tetragonal (P42/nmc) ZrO2 with Ga on 6.25% of the cation sites and compensating vacancies on 1.56% of the O sites, clamped to the polar phase's (111) plane at -3% biaxial strain, in its own lowest orientation, one quasi-random Zr30Ga2O63 cell / GGA-PBEsol (remark: not checked against measurements; the tetragonal cell is distorted, and is tetragonal only on average) / pseudocubic lattice parameter, shortest axis: 5.051 Å / intermediate pseudocubic lattice constant: 5.061 Å / longest pseudocubic lattice constant: 5.220 Å
thermal ALD of TiSi2 on Si-terminated C49-TiSi2(021) (axes a < c < b) from TiCl4, then Si2Cl6, then H2, doses: 10 Pa for 2 s then 100 Pa for 10 s then 100 Pa for 10 s, with 5 s purges / a mean-field microkinetic model on optB88-vdW//rev-vdW-DF2 (worse than guessing on published processes) (remark: this model missed its lab check; etching; that may be false, as this functional puts deposition too far uphill) / net per-cycle Si growth at 400 °C: -0.66 atoms/nm² / net per-cycle Ti growth at 400 °C: -0.33 atoms/nm²
PbTiO3 perovskite, fully relaxed, space group P4mm, pseudocubic a ≤ b ≤ c, single-domain response at constant strain, 0 K / LDA (remark: the same calculation in r2SCAN+rVV10 missed its lab check; functionals give different forms of the perovskite cell; the cell is polar, so this may be a frozen ferroelectric's response) / static k-value in the a direction: 170 / static dielectric constant along b: 170 / ε_c(0): 32.1
isolated O⁰–Kr⁰ atom pair, lowest-lying state found, measured from the free-atom dissociation limit / scalar-relativistic ωB97M-V (remark: not checked against measurements) / interaction energy at a separation of 1 Å: 42.88 eV / interaction energy at a separation of 1.1 Å: 24.69 eV / interaction energy at a separation of 1.2 Å: 14.15 eV / interaction energy at a separation of 1.3 Å: 8.114 eV / interaction energy at a separation of 1.4 Å: 4.701 eV / interaction energy at a separation of 1.5 Å: 2.822 eV
the gas-phase ion-pair formation e⁻ + SnCl2(OH2) → SnCl(OH2)⁺ + Cl⁻ + e⁻ / B2GP-PLYP-D3(BJ)//ωB97X-D3(BJ) (remark: not checked against measurements) / thermodynamic threshold energy at 0 K: 6.88 eV
HfCp(NMe2)3 adsorbed on β-Si3N4(0001) with 6.0 NH2 and 6.0 NH per nm², undissociated, 0.67 molecules/nm² / rev-vdW-DF2//r2SCAN+rVV10 (remark: not checked against measurements) / electronic adsorption energy ΔE_ads, exothermic negative: -0.65 eV
O on Se's site beside O on Se's site in the same plane in free-standing monolayer 2H-WSe2 / HSE06 (remark: a lower bound, as the guest's own compounds aren't counted; not checked against measurements) / formation energy at q = 0 under tungsten-rich conditions with O2 gas as the oxygen source: -4.61 eV / formation energy at q = 0 under selenium-rich conditions with O2 gas as the oxygen source: -2.67 eV
a-InGaZnO (In:Ga:Zn = 4:2:3), O atom (bonded to 2 In and 2 Ga; 3.20 Å from the defect) at an O vacancy holding one H (charge -1; as H on metal; the missing O was bonded to 1 In, 1 Ga and 2 Zn; nearest metals In at 1.4 Å, In at 2.1 Å, In at 2.1 Å, Zn at 3.0 Å and Ga at 3.4 Å) / LAK on r2SCAN geometries (remark: such values missed their lab check; a learned potential made the glass; metals trap two of the electrons, and in HSE06 such forms are almost never as stable as charge +1) / ¹⁷O quadrupolar coupling constant C_Q: 2.18 MHz